HF_ads → F_ads + H_ads on the (110) surface of molybdenum by harmonic transition-state theory on optB88-vdW//rev-vdW-DF2 (remark: the same calculation in rev-vdW-DF2 missed its lab check on barriers) => lg(k_fwd/s⁻¹) at 200 °C 12.1, lg(k_fwd/s⁻¹) at 300 °C 12.1, lg(k_fwd/s⁻¹) at 400 °C 12.1, log10(k_rev/s⁻¹) at 300 °C, per site at unit coverages -2.1, log10 of the reaction probability per gas-surface collision at 300 °C -0.1
bond cleavage in Mo(NH3)Cl2* yielding Mo(NH2)Cl2* and H* on the Mo/N-terminated (001) facet of β-phase Mo2N by harmonic transition-state theory on rev-vdW-DF2 (remark: this method missed its lab check on barriers; a much lower path may exist) => lg(k_fwd/s⁻¹) at 200 °C 0.7, lg(k_fwd/s⁻¹) at 300 °C 2.7, lg(k_fwd/s⁻¹) at 400 °C 4.2, log10(k_rev/s⁻¹) at 300 °C, per site at unit coverages -1.8
RuI2(a) → RuI(a) + I(a) on the Ru(0001) facet by harmonic transition-state theory on rev-vdW-DF2 (remark: this method missed its lab check on barriers) => lg(k_fwd/s⁻¹) at 200 °C 11.7, lg(k_fwd/s⁻¹) at 300 °C 11.8, lg(k_fwd/s⁻¹) at 400 °C 11.9
reaction Hacac* → acac* + H* on Al-terminated θ-CuAl2(001), Hacac: acetylacetone (enol), acac: acetylacetonate by harmonic transition-state theory on RPBE//rev-vdW-DF2 => lg(k_fwd/s⁻¹) at 200 °C 10.4, lg(k_fwd/s⁻¹) at 300 °C 10.9, lg(k_fwd/s⁻¹) at 400 °C 11.2, log10 of the reaction probability per gas-surface collision at 300 °C -2.4
CH2CHCHCH2* → CH2CHCHCH* + H* on the Si-terminated tetragonal MoSi2(112) surface by harmonic transition-state theory on RPBE//rev-vdW-DF2 => lg(k_fwd/s⁻¹) at 200 °C -4.2, lg(k_fwd/s⁻¹) at 300 °C -1.2, lg(k_fwd/s⁻¹) at 400 °C 0.9, log10(k_rev/s⁻¹) at 300 °C, per site at unit coverages 1.4, log10 of the reaction probability per gas-surface collision at 300 °C -7.5
reaction Ti(CH3CH(CH3)O)4(NH3)* → Ti(CH3CH(CH3)O)3(NH3)* + CH3CH(CH3)O* on N/Ti-terminated TiN(100) by harmonic transition-state theory on rev-vdW-DF2 (remark: this method missed its lab check on barriers) => lg(k_fwd/s⁻¹) at 200 °C 1.8, lg(k_fwd/s⁻¹) at 300 °C 3.7, lg(k_fwd/s⁻¹) at 400 °C 5.0
reaction Ni(acac)* → Ni(CH3C(O)CHC(CH2)O)* + H* on Ni/Si-terminated NiSi(111), acac: acetylacetonate by harmonic transition-state theory on rev-vdW-DF2 (remark: this method missed its lab check on barriers; the barrier may be far too high, as the path may not begin at the reactant's lowest pose) => lg(k_fwd/s⁻¹) at 200 °C 1.3, lg(k_fwd/s⁻¹) at 300 °C 3.3, lg(k_fwd/s⁻¹) at 400 °C 4.7, log10(k_rev/s⁻¹) at 300 °C, per site at unit coverages 2.2
CH3CHCHCH2(a) → CH2CHCHCH2(a) + H(a) on the Ir(111) facet by harmonic transition-state theory on rev-vdW-DF2 (remark: this method missed its lab check on barriers) => lg(k_fwd/s⁻¹) at 200 °C 7.9, lg(k_fwd/s⁻¹) at 300 °C 8.6, lg(k_fwd/s⁻¹) at 400 °C 9.2, log10(k_rev/s⁻¹) at 300 °C, per site at unit coverages 6.5
the reaction Si3H8* + Cl* → SiH3SiH2SiH2* + HCl* on Ru/Si-terminated CsCl-type RuSi(110) by harmonic transition-state theory on r²SCAN+rVV10//rev-vdW-DF2 (remark: the same calculation in rev-vdW-DF2 missed its lab check on barriers; an adsorbate has partly split) => log10 of the forward rate constant in s⁻¹ at 200 °C, per site at unit coverages 1.5, log10 of the forward rate constant in s⁻¹ at 300 °C, per site at unit coverages 3.4, log10 of the forward rate constant in s⁻¹ at 400 °C, per site at unit coverages 4.7, log10(k_rev/s⁻¹) at 300 °C, per site at unit coverages 10.7
Rh–CO bond cleavage in adsorbed Rh(CO), giving Rh* + CO*, on Rh(211) by harmonic transition-state theory on RPBE//rev-vdW-DF2 => lg(k_fwd/s⁻¹) at 200 °C 11.2, lg(k_fwd/s⁻¹) at 300 °C 11.5, lg(k_fwd/s⁻¹) at 400 °C 11.7, log10(k_rev/s⁻¹) at 300 °C, per site at unit coverages 10.9
reaction C2H6* → 2 CH3* on Ni-terminated δ-Ni2Si(100) (axes b < a < c) by harmonic transition-state theory on r²SCAN+rVV10//rev-vdW-DF2 (remark: the same calculation in rev-vdW-DF2 missed its lab check on barriers) => lg(k_fwd/s⁻¹) at 200 °C -7.3, lg(k_fwd/s⁻¹) at 300 °C -4.0, lg(k_fwd/s⁻¹) at 400 °C -1.6, log10(k_rev/s⁻¹) at 300 °C, per site at unit coverages -2.7, log10 of the reaction probability per gas-surface collision at 300 °C -14.6
SiClOC(CH3)(CHC(CH3)(O))* → acac* + SiCl* on Co/Si-terminated CoSi(100), acac: acetylacetonate by harmonic transition-state theory on optB88-vdW//rev-vdW-DF2 (remark: the same calculation in rev-vdW-DF2 missed its lab check on barriers; the saddle has no imaginary mode on a rigid slab) => lg(k_fwd/s⁻¹) at 200 °C 6.5, lg(k_fwd/s⁻¹) at 300 °C 7.7, lg(k_fwd/s⁻¹) at 400 °C 8.5, log10(k_rev/s⁻¹) at 300 °C, per site at unit coverages 9.8
the reaction CNH2* → CNH* + H* on Al-terminated Al3Ta(110) by harmonic transition-state theory on rev-vdW-DF2 (remark: this method missed its lab check on barriers) => lg(k_fwd/s⁻¹) at 200 °C 2.8, lg(k_fwd/s⁻¹) at 300 °C 4.7, lg(k_fwd/s⁻¹) at 400 °C 6.0
CCCC* dissociation into CCC* and C* on the Si-terminated NiSi2(111) surface by harmonic transition-state theory on r²SCAN+rVV10//rev-vdW-DF2 (remark: the same calculation in rev-vdW-DF2 missed its lab check on barriers; the surface itself rearranges; a much lower path may exist) => lg(k_fwd/s⁻¹) at 200 °C -11.9, lg(k_fwd/s⁻¹) at 300 °C -7.4, lg(k_fwd/s⁻¹) at 400 °C -4.3
conversion of Ta(NH)Br3* + H* to Ta(NH)Br2* + HBr* on the N termination of ε-TaN(10-11) by harmonic transition-state theory on r²SCAN+rVV10//rev-vdW-DF2 (remark: the same calculation in rev-vdW-DF2 missed its lab check on barriers; the path may rise further; only an estimate, as no saddle converged) => log10 of the forward rate constant in s⁻¹ at 200 °C, per site at unit coverages -32.6, log10 of the forward rate constant in s⁻¹ at 300 °C, per site at unit coverages -24.1, log10 of the forward rate constant in s⁻¹ at 400 °C, per site at unit coverages -18.1, log10(k_rev/s⁻¹) at 300 °C, per site at unit coverages -10.2
reaction CoCp(CO)2* → Co(cyclo[CCHCHCHCH])(CO)2* + H* on Al/Co-terminated CoAl(110) by harmonic transition-state theory on r²SCAN+rVV10//rev-vdW-DF2 (remark: the same calculation in rev-vdW-DF2 missed its lab check on barriers; the program warned about an electronic state; it probably has a faster way to split; the slab's lower magnetic state isn't used) => lg(k_fwd/s⁻¹) at 200 °C 13.0, lg(k_fwd/s⁻¹) at 300 °C 13.1, lg(k_fwd/s⁻¹) at 400 °C 13.1
elementary step CH3NH2* → CH3NH* + H* over the silicon-terminated (021) facet of C49-phase TiSi2 (axis convention a < c < b) by harmonic transition-state theory on r²SCAN+rVV10//rev-vdW-DF2 (remark: the same calculation in rev-vdW-DF2 missed its lab check on barriers) => lg(k_fwd/s⁻¹) at 200 °C 7.3, lg(k_fwd/s⁻¹) at 300 °C 8.1, lg(k_fwd/s⁻¹) at 400 °C 8.7, log10(k_rev/s⁻¹) at 300 °C, per site at unit coverages -1.1, log10 of the reaction probability per gas-surface collision at 300 °C -0.1
reaction Al(EtCp)Cl2* → Al(EtCp)Cl* + Cl* on Al/Ni-terminated NiAl(110) by harmonic transition-state theory on optB88-vdW//rev-vdW-DF2 (remark: the same calculation in rev-vdW-DF2 missed its lab check on barriers) => lg(k_fwd/s⁻¹) at 200 °C 10.2, lg(k_fwd/s⁻¹) at 300 °C 10.7, lg(k_fwd/s⁻¹) at 400 °C 11.0, log10(k_rev/s⁻¹) at 300 °C, per site at unit coverages 12.6, log10 of the reaction probability per gas-surface collision at 300 °C 0.0
the reaction Rh(acac)2* → Rh(acac)* + acac* on Si-terminated MnP-type RhSi(011) (axes b < a < c), acac: acetylacetonate by harmonic transition-state theory on optB88-vdW//rev-vdW-DF2 (remark: the same calculation in rev-vdW-DF2 missed its lab check on barriers) => lg(k_fwd/s⁻¹) at 200 °C 7.9, lg(k_fwd/s⁻¹) at 300 °C 8.7, lg(k_fwd/s⁻¹) at 400 °C 9.3, log10(k_rev/s⁻¹) at 300 °C, per site at unit coverages 6.0